| Formula | Space group | Case | Method | Remark | Result |
|---|---|---|---|---|---|
| Sr3Fe3SbSi2O14 | No. 150 | at T = 300 K | r2SCAN+U | - | κph ∥ a 1.1 W m-1 K-1; κL,b 1.1 W m-1 K-1; κph ∥ c 1.7 W m-1 K-1 |
| CsErZnSe3 | No. 63 | at T = 300 K | r2SCAN+rVV10 | - | lattice thermal conductivity κL 1.6 W m-1 K-1; kL (no isotope scattering) 1.7 W m-1 K-1; κ_lat (grain size 100 nm) 1.3 W m-1 K-1; lattice thermal diffusivity (D_lat) 1.2 mm²/s; heat capacity at constant volume (Cv) 1.38 MJ/(m³ K); heat-capacity-weighted anharmonic linewidth-to-frequency ratio in percent 1.8 |
| FeI2 | C2/m | at 300 K | r2SCAN+U+rVV10 | - | lattice thermal conductivity κL 1.8 W m-1 K-1; kL (no isotope scattering) 1.8 W m-1 K-1; κ_lat (grain size 100 nm) 1.5 W m-1 K-1; lattice thermal diffusivity (D_lat) 1.4 mm²/s; heat capacity at constant volume (Cv) 1.25 MJ/(m³ K); heat-capacity-weighted anharmonic linewidth-to-frequency ratio in percent 4.1 |
| SeS | No. 1 | at T = 300 K | r2SCAN+rVV10 | - | lattice thermal conductivity κL 1.1 W m-1 K-1; kL (no isotope scattering) 1.1 W m-1 K-1; κ_lat (grain size 100 nm) 0.94 W m-1 K-1; lattice thermal diffusivity (D_lat) 0.77 mm²/s; heat capacity at constant volume (Cv) 1.48 MJ/(m³ K); heat-capacity-weighted anharmonic linewidth-to-frequency ratio in percent 4.7 |
| Mg2ZnO3 | P-3m1 | at 300 K | r2SCAN | - | lattice thermal conductivity κL 13 W m-1 K-1; kL (no isotope scattering) 13 W m-1 K-1; κ_lat (grain size 100 nm) 8.8 W m-1 K-1; lattice thermal diffusivity (D_lat) 3.7 mm²/s; heat capacity at constant volume (Cv) 3.41 MJ/(m³ K); heat-capacity-weighted anharmonic linewidth-to-frequency ratio in percent 1.9 |
| Nd3NiGaS7 | No. 173 | at T = 600 K | r2SCAN | - | lattice thermal conductivity κL 0.94 W m-1 K-1; kL (no isotope scattering) 0.95 W m-1 K-1; κ_lat (grain size 100 nm) 0.81 W m-1 K-1; lattice thermal diffusivity (D_lat) 0.51 mm²/s; heat capacity at constant volume (Cv) 1.85 MJ/(m³ K); heat-capacity-weighted anharmonic linewidth-to-frequency ratio in percent 4.9 |
| L12 TiPd3 | - | at T = 600 K | r2SCAN | metallic, and in good metals electrons carry most of the heat; by r2SCAN, their part is 57 W/(m K) at 300 K; the lattice part leaves out scattering by electrons, so may be too high | lattice thermal conductivity κL 3.7 W m-1 K-1; kL (no isotope scattering) 3.8 W m-1 K-1; κ_lat (grain size 100 nm) 3.3 W m-1 K-1; lattice thermal diffusivity (D_lat) 1.4 mm²/s; heat capacity at constant volume (Cv) 2.77 MJ/(m³ K); heat-capacity-weighted anharmonic linewidth-to-frequency ratio in percent 2.8 |
| TlAcI | R-3m | at 300 K | r2SCAN+rVV10 | - | κph ∥ a 2.7 W m-1 K-1; κL,b 2.7 W m-1 K-1; κph ∥ c 0.61 W m-1 K-1 |